Computed values

| compound | space group | case | theory | remark | electron band mass [m_0] |
|---|---|---|---|---|---|
| PbHgTe₂ | R3m, no. 160 | - | PBE+D3(BJ) | doubtful: the gap is so narrow that the bands may be inverted | 0.24 |
| In₂AlGaSe₂Te₂ | Pm, no. 6 | - | PBE+D3(BJ) | doubtful: the gap is so narrow that the bands may be inverted | 0.07 |
| AsVO₄ | Cmcm, no. 63 | - | LDA+U | - | 0.70 |
| Zn₅S₄Te | I4̄m2, no. 119 | - | PBE | - | 0.14 |
| 3R-molybdenum disulfide | R3m, no. 160 | sheet, 1 layer | PBE+D2 | - | 0.48 |
| Na4Br3F | Pm-3m | - | vdW-DF-cx | - | 0.37 |
| SnSi₂Ge₃ | Pmn2₁, no. 31 | - | PBE | doubtful: the gap is so narrow that the bands may be inverted | 0.02 |
| Pb6Se2STe3 | Cm | - | r2SCAN | doubtful | 0.16 |
| Cs₄TeSe₅ | Cm, no. 8 | - | PW91 | - | 0.55 |
| RbAuI₂Br | P1̄, no. 2 | - | PBE | doubtful: the gap is so narrow that the bands may be inverted | 0.12 |
| KBiO3 | R-3 | - | mBJ | - | 0.77 |
| GaAl₅PSb₂As₃ | Pm, no. 6 | - | vdW-DF-C09 | - | 0.11 |
| tungsten disulfide | P6₃/mmc, no. 194 | sheet, 2 layers | PBE | - | 0.60 |
| GeHf3Sn2N8 | Pm | - | PBE | - | 0.34 |
| Y₂GaN₃ | R3, no. 146 | - | PBE | - | 0.33 |
| CdI2-type germanium diiodide | P3̄m1, no. 164 | sheet, 2 layers | rev-vdW-DF2 | - | 0.22 |